optPBE-vdW gives Bi at the Ge position (site 1 of 3) in ordered Sn0.4Ge0.3Si0.3 (Cm) (sublattice concentration 1/9) (remark: doubtful: it includes the strain energy of another functional's geometry) a ΔE_sub of 0.66 eV.